First-principles data

optPBE-vdW run on GdPd2Si2 [I4/mmm], -4.5% uniaxial deformation along [001], cell otherwise fixed finished: magnetic moment = 1.4 μB per atom
PET-OMat-S (machine-learned potential) run on LaLuCu2Ni2 [P-3m1] finished: bulk modulus B_0 = 82 GPa
MS2 run on AgAlClBr3 [P1] (remark: doubtful) finished: hole eff. mass (directional harmonic avg.) = 2.754 m_e
HSE06+D3 run on Hf2SnS5Se [P3m1], -1.5% biaxial strain parallel to (0001) finished: lattice parameter a = 3.592 angstrom, unit-cell edge length c = 18.41 angstrom, D_calc = 5.769 g/cm³, mean distance to the closest neighbouring atom = 2.542 angstrom, shortest Se–X distance (X in the first shell) = 2.641 angstrom, longest Se–X distance (X = first-shell neighbor) = 2.641 angstrom
DFT (PBEsol) run on VFeCoNi [Pmmm] (remark: doubtful) finished: formation energy per atom = -0.2 eV/atom
r2SCAN meta-GGA run on Co3Pt5 [P4/mmm] finished: V/N = 14 Å³/atom
SevenNet-l3i5 (machine-learned potential) run on NbAlCo [P63/mmc] finished: formation energy per atom = -0.4 eV/atom
r2SCAN meta-GGA run on NiPdIn2 [Pmm2], -1% biaxial strain parallel to (001) finished: DOS near E_F (about ±0.4 eV) = 0.382 states/eV per atom, strain energy per atom = 2.103 meV atom⁻¹, average in-plane stress (tensile positive) = -2.089 GPa
rVV10 run on Hf4Se5S3 [Pm], Pm ordering, 46% unlike pairs finished: V/N = 25 Å³/atom
SevenNet-0 (machine-learned potential) run on alpha-MoB2 finished: Voigt–Reuss–Hill shear modulus = 41.75 GPa, Hill Young's modulus E_H = 119.9 GPa, single-crystal elastic constant C11 = 458.5 GPa, single-crystal elastic constant C12 = 285.9 GPa, single-crystal elastic constant C13 = 230.4 GPa, single-crystal elastic constant C33 = 421.9 GPa [experiment: MoB2 (phase not stated): Young's modulus 569 GPa]
r2SCAN meta-GGA run on V3MoN2 [P3m1] finished: formation energy per atom = -0.8 eV/atom
r2SCAN meta-GGA run on CaCu4As2 [P42/mnm] finished: DOS near E_F (about ±0.4 eV) = 0.204 states/eV per atom
HSE06 hybrid DFT run on Pd5Ag2Se [I4mm] finished: DOS near E_F (about ±0.2 eV) = 0.273 states/eV per atom, Voigt–Reuss–Hill shear modulus = 25.11 GPa, Hill Young's modulus E_H = 70.05 GPa, single-crystal elastic constant C11 = 117.0 GPa, single-crystal elastic constant C12 = 106.7 GPa, single-crystal elastic constant C13 = 92.61 GPa
HISS+SOC run on Ca2IrNi3P4 [P-4m2] finished: theoretical bandgap energy = 0.0 eV
DFT (PBEsol) run on Pt3AgNi4 [P2/m] finished: DOS near E_F (about ±0.2 eV) = 1.273 states/eV per atom, electron spin polarization in an energy window around E_F = -63.44 %, maximum local spin moment = 0.788 μ_B
r2SCAN meta-GGA run on Mg2BiSbN4 [Pmn21] finished: V/N = 15 Å³/atom
r2SCAN meta-GGA run on InGa4As4Sb [Cm] finished: electron band mass = 0.03 m_e
revM11 run on SrYAuS3 [P21/m] finished: theoretical bandgap energy = 5.6 eV
MACE-MPA-0 (machine-learned potential) run on Ni3Pd3Ga2 [Pmmm] finished: bulk modulus B_0 = 156 GPa
PBEsol+SOC run on Mg5Co6Al [Immm] (remark: doubtful: the result may owe much to the strain of another method's geometry) finished: maximum local spin moment = 1.240 μ_B
PBEsol+D3(BJ) run on LaIr2 [Fd-3m] finished: DOS near E_F (about ±0.2 eV) = 0.542 states/eV per atom, Voigt–Reuss–Hill shear modulus = 82.04 GPa, Hill Young's modulus E_H = 217.9 GPa, single-crystal elastic constant C11 = 294.8 GPa, single-crystal elastic constant C12 = 168.9 GPa, single-crystal elastic constant C44 = 97.97 GPa
r2SCAN meta-GGA run on Ba2Ca2Sb2Se [I4/mmm] finished: V/N = 37 Å³/atom
r2SCAN+D3(BJ) run on C6H16Al2Cl4N2 [P-1], at 1 GPa finished: theoretical E_g (direct) = 6.361 eV
r2SCAN meta-GGA run on PdSiS [Pca21] finished: D_calc = 5.605 g/cm³, mean distance to the closest neighbouring atom = 2.250 angstrom, lattice parameter a = 5.804 angstrom, b lattice parameter = 5.930 angstrom, unit-cell edge length c = 5.734 angstrom, average Si-site bond length (4 nearest neighbors) = 2.344 angstrom